* trigonal HfZrCSb in P-3m1: DFT (PBEsol) heat of formation -0.86 eV/atom
* cubic WIr<sub>3</sub> in Pm-3m, Mo<sub>W</sub>, 1 in 8: PET-MAD-S 1.6 (machine-learned potential) ΔE<sub>sub</sub> 0.07 eV
* orthorhombic BaCu<sub>2</sub>P<sub>4</sub> in Fddd, As<sub>P</sub>, 1 in 24: GAM N(E) within ~0.4 eV of E<sub>F</sub> 0.147 states/eV per atom
* tetragonal CaRu<sub>2</sub>P<sub>2</sub> in I4/mmm, C<sub>i</sub><sup>0</sup>, 25-atom cell, from the pure elements: SOGGA (remark: doubtful: it includes the strain energy of another functional's geometry) ΔE<sub>f</sub> 1.93 eV
* cubic RbCdF3 in Pm-3m, Ga substituting for Cd, 1 in 7: DFT (r2SCAN) a 4.400 Å, average distance from the dopant site to its 6 nearest neighbors 1.932 Å, change in cell volume per atom -1.883 %
* monoclinic Ca<sub>3</sub>MgO<sub>12</sub> in C2: MACE-MPA-0+D3(BJ) (machine-learned potential) bulk modulus B<sub>0</sub> 94 GPa
* orthorhombic Ti<sub>6</sub>MoCo<sub>5</sub> in Cmmm, (010) surface plane, 12.5 Å film: r2SCAN+rVV10 N(E) within ~0.2 eV of E<sub>F</sub> 0.692 states/eV per atom
* tetragonal PdZnIn<sub>4</sub> in P4/mmm, (101) surface plane, 14.8 Å film: DFT (r2SCAN) vacuum work function 4.11 eV